DFT results

r²SCAN predicts that tetragonal Sn2ZnLa in P4/nmm has a density of states at the Fermi energy including spin-orbit interaction of 0.42 per eV per atom.

r²SCAN predicts that Ca6Au5Zn in Immm has a density of states at the Fermi energy including spin-orbit interaction of 0.61 per eV per atom.

r²SCAN gives orthorhombic Pt2Y3Ca in Pmc2_1 a density of states at the Fermi energy including spin-orbit interaction of 1.06 per eV per atom and a cohesive energy with SOC of 5.04 eV/atom.

r²SCAN gives orthorhombic Sn3PdBa2 in Fmmm a density of states at the Fermi energy including spin-orbit interaction of 0.55 per eV per atom.

r2SCAN+rVV10 predicts that La5BiS4 in C2/m has a density of states at the Fermi energy including spin-orbit interaction of 0.53 per eV per atom.

r²SCAN gives hexagonal InHf4C2P in P-6m2 a density of states at the Fermi energy including spin-orbit interaction of 0.36 per eV per atom.

r2SCAN+rVV10 gives monoclinic Y3AsTe2 in C2/m a density of states at the Fermi energy including spin-orbit interaction of 0.40 per eV per atom.

r2SCAN+rVV10 gives rhombohedral Sn4HgSe8 in R-3m a density of states at the Fermi energy including spin-orbit interaction of 0.24 per eV per atom.

r²SCAN predicts that rhombohedral GaPtBa2O6 in R-3m has a density of states at the Fermi energy including spin-orbit interaction of 0.34 per eV per atom.

r²SCAN predicts that rhombohedral Ta3ZnMg4N8 in R-3m has a density of states at the Fermi energy including spin-orbit interaction of 0.17 per eV per atom and a cohesive energy with SOC of 5.46 eV/atom.

r²SCAN gives LaPd6Pt6 in Immm a density of states at the Fermi energy including spin-orbit interaction of 1.07 per eV per atom.

r²SCAN gives tetragonal FeTaHf2 in P4/mmm a density of states at the Fermi energy including spin-orbit interaction of 0.77 per eV per atom and a cohesive energy with SOC of 6.03 eV/atom.

r²SCAN predicts that orthorhombic IrRh2La4 in Fdd2 has a density of states at the Fermi energy including spin-orbit interaction of 0.61 per eV per atom and a cohesive energy with SOC of 5.31 eV/atom.

r²SCAN predicts that monoclinic TlPdK in P2_1/m has a density of states at the Fermi energy including spin-orbit interaction of 0.27 per eV per atom.

r²SCAN predicts that orthorhombic Al3Pt4Sr2 in Cmce has a density of states at the Fermi energy including spin-orbit interaction of 0.40 per eV per atom.

r²SCAN gives Hf3O in P6322 a density of states at the Fermi energy including spin-orbit interaction of 0.54 per eV per atom and a cohesive energy with SOC of 6.68 eV/atom.

r²SCAN gives monoclinic VNpBa2S6 in C2/m a density of states at the Fermi energy including spin-orbit interaction of 0.19 per eV per atom.

r²SCAN gives cubic W12SiB6 in Im-3 a density of states at the Fermi energy including spin-orbit interaction of 0.50 per eV per atom and a cohesive energy with SOC of 7.16 eV/atom.

r2SCAN+rVV10 predicts that orthorhombic Bi2SnMg6 in Immm has a density of states at the Fermi energy including spin-orbit interaction of 0.44 per eV per atom.

r²SCAN predicts that monoclinic Hg2Fr2F7 in C2/m has a density of states at the Fermi energy including spin-orbit interaction of 0.28 per eV per atom.

r²SCAN predicts that rhombohedral AgPt3Sc4 in R-3m has a density of states at the Fermi energy including spin-orbit interaction of 0.51 per eV per atom.

r2SCAN+rVV10 gives BaTa3Se6 in P63/mcm a density of states at the Fermi energy including spin-orbit interaction of 0.40 per eV per atom.

r²SCAN predicts that tetragonal Ag2Pt5Fe in I4/mmm has a density of states at the Fermi energy including spin-orbit interaction of 0.53 per eV per atom.

r²SCAN gives orthorhombic CoReB in Pnma a density of states at the Fermi energy including spin-orbit interaction of 0.62 per eV per atom.

r²SCAN gives Pd3Ag5Au2 in P-1 a density of states at the Fermi energy including spin-orbit interaction of 0.29 per eV per atom.

r²SCAN gives hexagonal Al13Au9Ba4 in P-6m2 a density of states at the Fermi energy including spin-orbit interaction of 0.38 per eV per atom.

r²SCAN gives TaW2Mo3 in P4/mmm a density of states at the Fermi energy including spin-orbit interaction of 0.43 per eV per atom.

r²SCAN predicts that rhombohedral Ga6PdIrBa2 in R-3m has a density of states at the Fermi energy including spin-orbit interaction of 0.51 per eV per atom.

r²SCAN gives Cu2AuGaSe4 in I-42m a density of states at the Fermi energy including spin-orbit interaction of 0.71 per eV per atom.

r²SCAN predicts that orthorhombic Pd2IrTa in Amm2 has a density of states at the Fermi energy including spin-orbit interaction of 0.33 per eV per atom.

r²SCAN predicts that monoclinic SnAu2Pd8 in C2/m has a density of states at the Fermi energy including spin-orbit interaction of 0.62 per eV per atom.

r²SCAN gives Ag6Zn5Sn in P2/m a density of states at the Fermi energy including spin-orbit interaction of 0.24 per eV per atom.